Simulation summary

rhombohedral graphite (carbon), 2D sheet, 3 layers by DFT (LDA) => work function 4.53 eV [measured: C (graphene): work function = 4.5 eV (monolayer, pristine, undoped)]
WP (P-6m2), (11-20) surface, 9.6 Å film by PW91 => work function 4.76 eV
TiTaWMo (Cmm2), (010) surface, 4.5 Å film by DFT (LDA) => work function 4.89 eV
Nb2Cr2CN (110) (P4mm), 6.4 Å film by optB88-vdW => work function 4.04 eV
rutile vanadium dioxide (001) (P42/mnm), 4.2 Å film by revPBE => work function 4.39 eV [measured: VO2 (P21/c): work function = 4.81 eV]
MgAg2La, film with its surfaces parallel to the (110) planes, about 10 Å thick (on the ordered crystal's own axes), with Pb for the outermost La by RPBE => work function 3.36 eV
orthorhombic nickel germanide (100), 10.6 Å film by DFT-PBE => work function 4.62 eV
NbFeZn2 (110) (P4/mmm), 7.7 Å film by DFT-PBE => work function 4.19 eV
AgCuAl (I4mm), (100) surface, 11.0 Å film by DFT-PBE => work function 4.23 eV
CsCl-type ruthenium aluminide (110), 10.5 Å film by DFT-PBEsol => work function 4.81 eV
hafnium monocarbide (HfC), film with its surfaces parallel to the (110) planes, about 14 Å thick by DFT-PBE => work function 3.52 eV
MnP-type PdSn (100), 6.2 Å film by DFT-PBE => work function 4.20 eV
CoNiSi4 (P4/mmm), (101) surface, 12.3 Å film by DFT (LDA) => work function 5.03 eV
Pt2Ni (0001) (P-3m1), 6.5 Å film by DFT-PBE => work function 5.33 eV
L10 MnGa (P4/mmm), (101) surface, 6.5 Å film by DFT-PBEsol => work function 4.50 eV
ScN, (001) film, about 14 Å thick, with Ti for the outermost Sc by DFT-PBEsol => work function 3.20 eV